Calculated properties

Task: estimate the PBEsol result for KAgTe [P4/nmm] (+0.5% axial strain in the [100] direction).
Answer: lowest ω_opt(Γ) (< 0 if imaginary) 13.50 cm^-1

Task: estimate the PET-OMAD-S (machine-learned potential) result for HfSn3Se8 [I-42m] (ε_biax = -0.75% in the (001) plane).
Answer: ΔE vs. the undeformed cell 0.869 meV atom⁻¹ and mean in-plane normal stress in the tension-positive convention -0.774 GPa

Q: What does MACE-MPA-0 (machine-learned potential) give for TaTi2CN2 [P3m1]?
A: The V/N is 10.5 Å³/atom.

Task: estimate the PBEsol result for CoAgCu3 [I4mm] (ε_biax = -0.8% in the (001) plane).
Answer: N(E) within ~0.2 eV of EF 0.662 states/eV per atom, near-EF spin polarization -58.69 %, largest local spin magnetic moment μ_spin 1.577 Bohr magnetons, ΔE vs. the undeformed cell 0.798 meV atom⁻¹ and mean in-plane normal stress in the tension-positive convention -1.305 GPa

Task: estimate the r²SCAN+D3(BJ) result for Ga2Al2AsN3 [Fmm2].
Answer: calculated band gap 0.98 eV

Task: estimate the PBE+U result for SrGe2V2O8 [P-3c1].
Answer: a-axis length 5.530 Å and unit-cell edge length c 16.12 Å

Task: estimate the LAK result for WVN2 [Pmm2].
Answer: N(E) within ~0.2 eV of EF 0.494 states/eV per atom and mean magnitude of the group velocity on the Fermi surface 3.927 10⁵ m/s

Q: What does PET-OMat-S (machine-learned potential) give for TiNb3CN3 [P4/mmm] (ε_biax = -2% in the (001) plane)?
A: The V/N is 10.5 Å³/atom.

Q: What does PBE give for Fe5CdO8 [F-43m]?
A: The a-axis length is 8.626 Å, the ρ is 5.377 g cm⁻³, the mean NN distance is 1.998 Å, the smallest first-neighbour distance of cadmium is 2.116 Å and the maximum distance from Cd to its first-shell neighbors is 2.116 Å.

Q: What does MACE-MPA-0 (machine-learned potential) give for FeCoPt2 [R3m]?
A: The ΔE relative to Cmmm is 107.2 meV atom⁻¹.

Task: estimate the SevenNet-0 (machine-learned potential) result for Sr2ZrRuO6 [I4/m] (uniaxial ε_[100] = +3.6%, ε⊥ = 0).
Answer: ΔE vs. the undeformed cell 11.26 meV atom⁻¹ and σ_uniaxial (tensile > 0) 7.325 GPa

Q: What does PBEsol0 give for 1T-SnSe2 (ε_biax = -1.5% in the (0001) plane)?
A: The calculated direct band gap is 2.415 eV.
Experiment gives unstrained SnSe2 (CdI2 type (C6), P-3m1) a smallest direct gap of 1.62 eV (direct transition, optical absorption).

Q: What does PET-MAD-S 1.6 (machine-learned potential) give for LiMg2Sn [Cm] (under +3% shear between [100] and [010]) (remark: doubtful: it relaxed to a cell whose proportions differ from the given one's by over 8%)?
A: The ΔE vs. the undeformed cell is 0.751 meV atom⁻¹ and the shear stress σs is 0.373 GPa.

Task: estimate the LDA result for theta-Al2O3 (ε_biax = -0.8% in the (001) plane).
Answer: effective mass of electrons 0.39 mₑ

Task: estimate the PBEsol result for HgInGaSe4 [Aem2].
Answer: ρ 6.273 g cm⁻³, mean NN distance 2.494 Å, a-axis length 8.071 Å, length of lattice vector b 7.989 Å, unit-cell edge length c 11.51 Å and average distance from the Se site to its 3 nearest neighbors 2.573 Å

Task: estimate the r²SCAN+D3(BJ) result for HfZr2SnSe8 [Cm] (same cell size and shape as HfZr2SnS8).
Answer: calculated band gap 0.00 eV

Q: What does WC give for NbMo2 [P-3m1] (+3.6% biaxial strain in the (0001) plane)?
A: The N(E) within ~0.2 eV of EF is 0.585 states/eV per atom and the mean magnitude of the group velocity on the Fermi surface is 7.176 10⁵ m/s.

Q: What does WC give for FePtNi [Imm2]?
A: The N(E) within ~0.2 eV of EF is 0.815 states/eV per atom, the mean magnitude of the group velocity on the Fermi surface is 3.480 10⁵ m/s, the near-EF spin polarization is -43.50 % and the largest local spin magnetic moment μ_spin is 2.882 Bohr magnetons.

Task: estimate the MACE-MPA-0 (machine-learned potential) result for AuAgZn2 [P4/mmm].
Answer: heat of formation -0.14 eV/atom

Task: estimate the r²SCAN result for Co2PtNi2 [R3m] (+2.4% biaxial strain in the (0001) plane).
Answer: net spin moment 1.12 μB per atom

Q: What does MACE-MPA-0 (machine-learned potential) give for Zr2MoN3 [I4/mmm]?
A: The V/N is 11.7 Å³/atom.

Task: estimate the optB88-vdW result for Li2GeS3 [Cc].
Answer: calculated band gap 2.24 eV

Q: What does PET-MAD-S 1.6 (machine-learned potential) give for NbW2Mo3 [C2/m] (ε_biax = +1.6% in the (001) plane)?
A: The V/N is 16.5 Å³/atom.

Task: estimate the PBE result for η2-AlCu (+2.4% biaxial (100) strain at constant perpendicular cell length).
Answer: N(E) within ~0.2 eV of EF 0.229 states/eV per atom, ΔE vs. the undeformed cell 12.37 meV atom⁻¹ and mean in-plane normal stress in the tension-positive convention 5.549 GPa

Task: estimate the LAK result for TiMo3CN3 [P3m1] (remark: doubtful: it includes the strain energy of another functional's geometry).
Answer: heat of formation -0.49 eV/atom

Q: What does PET-OMAD-S+D3(BJ) (machine-learned potential) give for alpha-TiNBr [Pmmn] (+1.5% biaxial (001) strain at constant perpendicular cell length) (remark: without LO-TO splitting)?
A: The ω_max(Γ) is 605 cm^-1.

Task: estimate the PBE result for normal spinel MgGa2O4 (under an applied pressure of 1.5 GPa).
Answer: calculated direct band gap 3.440 eV

Q: What does GW (G0W0@PBE) give for TiO2 [Fd-3m] (-0.8% axial strain in the [001] direction)?
A: The calculated band gap is 5.37 eV.
In the lab, unstrained TiO2 (phase not stated) shows a band gap of 3.0 eV (bulk).

Q: What does PBEsol give for CoRuCuAl [I-4m2] (same cell size and shape as CoNiCuAl)?
A: The N(E) within ~0.2 eV of EF is 1.002 states/eV per atom, the mean magnitude of the group velocity on the Fermi surface is 2.173 10⁵ m/s, the near-EF spin polarization is -24.16 % and the largest local spin magnetic moment μ_spin is 0.857 Bohr magnetons.

Q: What does PBEsol give for Mg3ZnO4 [C2/m] (C2/m-type order, 46% pairs of dissimilar atoms)?
A: The total energy with respect to the C2/m configuration with 42% unlike-atom pairs is -0.841 meV atom⁻¹.

Task: estimate the r²SCAN result for Hg4SnGeSe8 [C2] (+1.2% uniaxial strain along [010]).
Answer: calculated band gap 0.70 eV

Task: estimate the PBEsol result for Ta4NbC5 [R-3m].
Answer: N(E) within ~0.2 eV of EF 0.354 states/eV per atom